Calculated properties

crystal & case & method & remark & result \\
\hline
reaction RuO(MeCp)* → RuO* + (MeCp)* on Ru(0001) & - & optB88-vdW//rev-vdW-DF2 & this method puts whole depositions too far uphill & reaction energy at infinite separation of the adsorbed species 0.00 eV \\
SiH4* + Cl* → SiH3* + HCl* on the Si-terminated (10-11) surface of hexagonal MoSi2 & - & optB88-vdW//rev-vdW-DF2 & not checked against measurements & reaction energy at infinite separation of the adsorbed species 0.66 eV \\
clean anatase TiO2(101) & etch step *OH + *OH → *O + H2O(g) (H2O forming from OH and a neighbouring OH; once the site has reacted with 2 HF), simulation cell with a 1.16 nm² cross-section parallel to the surface & r2SCAN+rVV10 & not checked against measurements; the initial surface may have a lower form & net reaction energy after product desorption 1.17 eV; E_rxn to the adsorbed product state 0.36 eV \\
reaction Mo(EtCp)* + O* → Mo(cyclo[C(CHCH3)CHCHCHCH])* + OH* on Mo(110) & - & rev-vdW-DF2 & this method puts whole depositions too far uphill & reaction energy at infinite separation of the adsorbed species 0.49 eV \\
amorphous SiO2 film surface with an areal OH density of 4.1/nm² & reaction Mo(cht)(CO)3 → Mo(cht)(CO)2* + CO (Mo(cht)(CO)3 = tricarbonyl(cycloheptatriene)molybdenum) at a full inhibitor layer of acetic acid (bound by AcOH + OH* → C2H3O2* + H2O; 3.4 per nm²), cell footprint 1.45 nm² & r2SCAN+rVV10 & not checked against measurements; a spectator ligand has slipped on or left its metal; one patch of a glass that a learned potential made; the separated products may be too high; the slab has a lower form & overall energy change of reaction from isolated reactants to isolated products 1.75 eV \\
H/Ge(110) surface, H-covered everywhere but the reaction site & reaction Cl* + H* → HCl(g) (recombinative desorption) at two bonded surface atoms (Ge-Cl and Ge-H), cell cross-section 1.36 nm² parallel to the surface & HSE06-D3(BJ)//r2SCAN+rVV10 & not checked against measurements & reaction energy including product desorption 2.13 eV; reaction energy ΔE before by-product desorption, products adsorbed 1.81 eV; desorption energy E_des (gaseous product) 0.32 eV \\
a-SiCN:H (39 at.% H, Si36N22C28H54) & reaction Si-C + H2 → Si-H + H-C of one molecule with one Si-C bond, one site picked for a low product, d(Si–C) = 1.89 Å, CN(attacked Si) = 1 H + 1 N + 2 C, CN(leaving C) = 1 H + 3 Si, angles at C = 90°, 110° and 146° to this bond & r2SCAN on r2SCAN+rVV10 geometries & the same calculation in r2SCAN+rVV10 missed its lab check on reaction energies; the glass is a bond-switching model & energy of the product minus that of the free molecule plus the empty glass -1.06 eV \\
decomposition of chemisorbed or physisorbed CH3O to surface-bound CH3 and O on N/Ti-terminated TiN(100) & - & optB88-vdW//rev-vdW-DF2 & not checked against measurements & reaction energy at infinite separation of the adsorbed species -0.10 eV \\
β-phase Si3N4(0001) with surface group densities of 6.0 nm⁻² (NH2) and 6.0 nm⁻² (NH) & reaction N-SiH(NMe2)2* + H → N-Si(NMe2)2* + H2 (hydrogen abstraction by a radical; following N-H* + SiH(NMe2)3 → N-SiH(NMe2)2* + HNMe2; the grafted Si is bonded to one NH of the surface), cell cross-section 1.50 nm² parallel to the surface & HSE06-D3(BJ)//r2SCAN+rVV10 & not checked against measurements & reaction energy after desorption of the gaseous product, relative to the separated reactants -0.42 eV; overall reaction energy at the best site found, separated reactants to separated products -0.47 eV; product-complex energy relative to the separated reactants (products adsorbed, not yet desorbed) -0.50 eV; desorption energy E_des (gaseous product) 0.08 eV \\
splitting of surface-bound SiHOC(CH3)(CHC(CH3)(O)) into surface-bound acac and SiH fragments on the RhSi(011) slab terminated by silicon (structure type MnP, cell edges b < a < c) & acac: acetylacetonate & r2SCAN+rVV10//rev-vdW-DF2 & not checked against measurements & reaction energy at infinite separation of the adsorbed species 0.99 eV \\
Al(N(CH3)3)(ads) → Al(ads) + N(CH3)3(ads) on Co(0001) & - & r2SCAN+rVV10//rev-vdW-DF2 & this method puts whole depositions too far uphill & reaction energy at infinite separation of the adsorbed species 0.41 eV \\
CH3CH(CH2)NCHCNC(CH2)CH2* decomposition to CH3CH(CH2)NCHCNCCH2* + CH2* on an Ni-terminated δ-Ni2Si(100) slab with axes labelled so that b < a < c & - & RPBE//rev-vdW-DF2 & not checked against measurements & reaction energy at infinite separation of the adsorbed species 0.71 eV \\
Cl-terminated Si(100)-(2×1), one Cl per surface dimer atom & reaction Cl* + Ge2H6 → H* + GeH2(GeH3)Cl, cell footprint 1.18 nm² & ωB97M-V//r2SCAN+rVV10 & not checked against measurements & reaction energy from the separated reactants to the adsorbed products -0.06 eV; overall energy change of reaction from isolated reactants to isolated products 0.22 eV; desorption energy E_des of the gas-phase product 0.29 eV \\
CH3C(O)O* → CH3CO* + O* on Ir(111) & - & rev-vdW-DF2 & not checked against measurements & reaction energy at infinite separation of the adsorbed species 0.36 eV \\
otherwise H-covered GaN(0001), strained by +1.5% in its plane & reaction CH3* + H* → CH4(g) (recombinative desorption) at two neighbouring top atoms (Ga-CH3 and Ga-H), H on three top atoms in four, 1.08 nm² cell & HSE06-D3(BJ)//r2SCAN+rVV10 & not checked against measurements & reaction energy including product desorption 2.26 eV; reaction energy ΔE before by-product desorption, products adsorbed 1.99 eV; desorption energy E_des (gaseous product) 0.28 eV \\
clean (2×1)-reconstructed Si0.5Ge0.5(001) under −2.0% epitaxial strain, matched to Si & reaction C (adatom) + Si (top layer) → C (top layer) + Si (adatom) (an adatom's exchange into the top layer), cell cross-section 2.36 nm² parallel to the surface & r2SCAN+rVV10 & not checked against measurements; one random arrangement of the alloy & ΔrE -0.23 eV \\
reaction TiBr* + H* → Ti* + HBr* on Al-terminated γ-TiAl(110) & - & RPBE//rev-vdW-DF2 & this method puts whole depositions too far uphill & reaction energy at infinite separation of the adsorbed species 2.43 eV \\
reaction AlH2(Me-amd)* → AlH(Me-amd)* + H* on Al/Ni-terminated NiAl(110) & Me-amd: N,N'-dimethylacetamidinate & RPBE//rev-vdW-DF2 & this method puts whole depositions too far uphill & reaction energy at infinite separation of the adsorbed species -0.15 eV \\
hydrogenated amorphous silicon carbide (SiC:H) with 42% H (modelled as Si40C44H60) & reaction Si-Si + HF → Si-F + H-Si of one molecule with one Si-Si bond, at one 2.4 Å bond picked as typical, with the attacked Si bonded to 1 H, 1 C and 2 Si, and the leaving Si to 3 C and 1 Si at angles of 89°, 111° and 119° to the bond & PBE0-D3(BJ) on r2SCAN+rVV10 geometries & the same calculation in r2SCAN+rVV10 missed its lab check on reaction energies; the glass is a bond-switching model & energy of the product minus that of the free molecule plus the empty glass -0.25 eV \\
clean (110) surface of tungsten & reaction Hf(MeCp)2Me(OMe) → C14H19HfO* + H* (by C-H scission; Hf(MeCp)2Me(OMe) = methoxo(methyl)bis(methylcyclopentadienyl)hafnium) at a full inhibitor layer of ethanol (bound by EtOH → C2H5O* + ½ H2; 6.7 per nm²), less one molecule per cell,, cell footprint 1.48 nm² & optB88-vdW//r2SCAN+rVV10 & not checked against measurements; a product has no bond to the surface, and might desorb; the reference layer relaxed to a lower form & reaction energy from the separated reactants to the adsorbed products 0.39 eV \\
Langmuir–Hinshelwood step Cl* + Si3H8* → SiH3SiH2SiH2* + HCl* over silicon-terminated C49-TiSi2(021) (a < c < b cell) & - & RPBE//rev-vdW-DF2 & not checked against measurements; an adsorbate has partly split & reaction energy at infinite separation of the adsorbed species 0.58 eV \\
amorphous WO3 surface bearing 4.1 OH groups per square nanometer, a model of the native oxide on W metal & reaction OH* + BuPO3H2 → O2P(OH)Bu* + H2O (BuPO3H2 = butylphosphonic acid), cell footprint 1.46 nm² & ωB97M-V//r2SCAN+rVV10 & not checked against measurements; one patch of a glass that a learned potential made & overall energy change of reaction from isolated reactants to isolated products -1.17 eV \\
amorphous Al2O3 film surface with an areal OH density of 7.2/nm² & reaction OH* + Hhfac → hfac* + H2O (Hhfac = hexafluoroacetylacetone (enol)), cell footprint 1.11 nm² & ωB97M-V//r2SCAN+rVV10 & not checked against measurements; one patch of a glass that a learned potential made; the slab has a lower form & reaction energy from the separated reactants to the adsorbed products -1.48 eV; overall energy change of reaction from isolated reactants to isolated products -0.15 eV; desorption energy E_des of the gas-phase product 1.33 eV \\
elementary step CH3CH(CH3)NC(CH2)NCH(CH3)CH3* + * → CH3CH(CH3)NCCH2* + CH3CH(CH3)N* on Si-terminated NiSi2(111) & - & RPBE//rev-vdW-DF2 & not checked against measurements & reaction energy at infinite separation of the adsorbed species 0.39 eV \\
reaction Ti(N(CH3)2)2* → Ti(N(CH3)2)* + N(CH3)2* on Al-terminated Al3Ti(110) & - & rev-vdW-DF2 & this method puts whole depositions too far uphill; the program warned about an electronic state & reaction energy at infinite separation of the adsorbed species 0.59 eV \\
bond scission in adsorbed NHNH to give 2 NH* on Rh(211) & - & rev-vdW-DF2 & not checked against measurements & reaction energy at infinite separation of the adsorbed species -1.07 eV \\
reaction Al(dmap)(CH3)* → Al(CH3)* + dmap* on Al-terminated θ-CuAl2(001) & dmap: 1-dimethylamino-2-propoxide & rev-vdW-DF2 & this method puts whole depositions too far uphill & reaction energy at infinite separation of the adsorbed species 0.22 eV \\
hydrogenated amorphous silicon nitride (SiN:H) with 20% H (modelled as Si44N62H26) & reaction Si-N + HF → Si-F + H-N of one molecule with one Si-N bond, mean over 3 typical bonds & rev-vdW-DF2 on r2SCAN+rVV10 geometries & the same calculation in r2SCAN+rVV10 missed its lab check on reaction energies; the glass is a bond-switching model; many such bonds gave no path; at some sites the attacked bond doesn't fully break & energy of the product minus that of the free molecule plus the empty glass 0.48 eV \\
amorphous MoO3 with 4.1 OH per nm² (a model of molybdenum's native oxide) & reaction O-H* + HfCl4 → O-HfCl3* + HCl at a full inhibitor layer of (dimethylamino)trimethylsilane (bound by SiMe3(NMe2) + H* → SiC3H9* + C2H7N; 2.7 per nm²), less one molecule per cell,, 1.46 nm² cell & r2SCAN+rVV10 & not checked against measurements; a surface atom is drawn up, over an unknown barrier; one patch of a glass that a learned potential made & reaction energy from the separated reactants to the adsorbed products -0.55 eV; overall energy change of reaction from isolated reactants to isolated products -0.21 eV \\
reaction cyclo[CH(SiCl)CHCHCHCH]* → cyclo[CH(Si)CHCHCHCH]* + Cl* on Si-terminated ZrSi2(021) (axes c < a < b) & - & rev-vdW-DF2 & not checked against measurements & reaction energy at infinite separation of the adsorbed species -0.80 eV \\
decomposition of chemisorbed or physisorbed AlHI2 to surface-bound AlHI and I on Al/Ir-terminated IrAl(110) & - & RPBE//rev-vdW-DF2 & this method puts whole depositions too far uphill; a bond is so stretched that an adsorbate may be little more than its pieces & reaction energy at infinite separation of the adsorbed species -0.44 eV \\
amorphous HfO2 film surface with an areal OH density of 6.7/nm² & reaction O-H* + HfCp(NMe2)3 → O-Hf(C5H5)(NMe2)2* + HNMe2 (HfCp(NMe2)3 = (cyclopentadienyl)tris(dimethylamido)hafnium) at a full inhibitor layer of iodoethane (bound by EtI → C2H5* + I*; 1.7 per nm²), cell footprint 1.19 nm² & r2SCAN+rVV10 & not checked against measurements; one patch of a glass that a learned potential made & overall energy change of reaction from isolated reactants to isolated products -1.00 eV \\